Formula, Symmetry, Case, Method, Remark, Result, observed
Sn₂GeSe₆, "P3̄1m, no. 162", +2.4% biaxial strain in the (0001) plane, MACE-MPA-0+D3(BJ) (machine-learned potential), without LO-TO splitting, top optical phonon 201 cm⁻¹, -
Au2ZnSnS4, I-42m, -, DFT (PBEsol), -, energy of formation -0.2 eV per atom, -
AgMg₂GaS₄, "Pmn2₁, no. 31", -, PBEsol+D3(BJ), doubtful: it includes the strain energy of another functional's geometry, energy of formation -1.0 eV per atom, -
In₃GaSe₄, "I4̄2m, no. 121", -, r2SCAN meta-GGA, -, volume 27 Å³ per atom, -
dicalcium cuprate (Ca₂CuO₃), "Immm, no. 71", on the lattice of Sr2CuO3, DFT (PBEsol), -, mean distance to the nearest neighbour 2.117 Å; mean distance from the Ca site to its 7 nearest neighbours 2.571 Å, -
Cu3N, Pm-3m, "-3.6% uniaxial strain along [001], other dimensions held", DFT (PBEsol), -, mean distance to the nearest neighbour 1.859 Å; shortest distance from N to its first shell of neighbours 1.825 Å; longest distance from N to its first shell of neighbours 1.893 Å, -
Co2TlF6, P1, -, PBE+U, -, volume 14 Å³ per atom, -
Gd₂NiGa₁₀, "I4/mmm, no. 139", -, PBE+U, -, lattice constant a 4.319 Å; lattice constant c 26.36 Å, -
1T-vanadium ditelluride, -, +2% uniaxial strain along [0001], PBE+rVV10L, -, density of states within about 0.2 eV of the Fermi level 0.675 states/eV per atom; mean Fermi velocity 3.293 10⁵ m/s; spin polarisation near the Fermi level 0.66 %; largest spin moment on one atom 0.713 μB, -
CoPt, "Pm3̄m, no. 221", on the lattice of CoTi, PW91, -, net moment 1.1 μB per atom, "unstrained CoPt (tetragonal, P4/mmm): saturation moment per atom 1.18 μB (low temperature)"
VSnTe₄, "P3m1, no. 156", spins alternating (10-10) planes, HSE06 hybrid DFT, -, largest spin moment on one atom 1.927 μB, -
GeSb₂S₄, -, "2D sheet, -1% biaxial strain in its plane", optB88-vdW, doubtful, electron affinity 4.8 eV, -
GeSiCSn, "P3m1, no. 156", -, DFT-LDA, -, density of states within about 0.2 eV of the Fermi level 0.179 states/eV per atom, -
C₃Si₅, "Cm, no. 8", -, DFT-LDA, -, density of states within about 0.2 eV of the Fermi level 0.163 states/eV per atom, -
tetragonal GeS2, I-42d, -0.5% biaxial strain in the (110) plane, PBE+D3(BJ), -, "hole mass (harmonic mean over directions) 0.572 m_e; energy relative to the unstrained cell 0.202 meV/atom; mean in-plane stress, positive in tension -0.264 GPa", -
SnSi2CGe2, Imm2, -, r2SCAN meta-GGA, -, lattice constant a 3.801 Å; lattice constant b 11.21 Å; lattice constant c 5.371 Å; density 4.819 g/cm³; mean distance to the nearest neighbour 2.117 Å, -
Co₅Pd₃, "Pm, no. 6", +0.5% biaxial strain in the (100) plane, DFT (PBEsol), -, longest distance from Pd to its first shell of neighbours 2.811 Å; strain normal to the (100) plane -0.421 %, -
GeSi₃O₈, "Immm, no. 71", -0.75% biaxial strain in the (001) plane, DFT (PBEsol), -, lattice constant a 5.431 Å; lattice constant b 5.945 Å; lattice constant c 6.052 Å; density 4.842 g/cm³; mean distance to the nearest neighbour 1.772 Å; shortest distance from Ge to its first shell of neighbours 1.846 Å, -
VTa₃Si₄, "Pmm2, no. 25", -, DFT (PBEsol), -, density of states within about 0.2 eV of the Fermi level 0.419 states/eV per atom, -
Pb₂TiSnO₆, "P4mm, no. 99", -2% uniaxial strain along [110], DFT-LDA, doubtful: it relaxed to a cell whose proportions differ from the given one's by over 8%, "energy relative to the unstrained cell 0.846 meV/atom; uniaxial stress, positive in tension -0.954 GPa", -
BaPbZr2O6, I4mm, +1% uniaxial strain along [100], HSE06@PBE, -, theoretical smallest direct gap 5.231 eV, -
cassiterite (tin dioxide), -, -, DFT-LDA, -, mean electron mass 0.18 electron masses, electron mass 0.3 m_e (density-of-states)
Au3PdCu4Sn4, Amm2, -0.75% uniaxial strain along [100], DFT (PBE), doubtful, energy relative to the unstrained cell 0.397 meV/atom, -
Ge₃Si, "R3m, no. 160", -2.4% biaxial strain in the (11-20) plane, SevenNet-0 (machine-learned potential), -, volume 22 Å³ per atom, -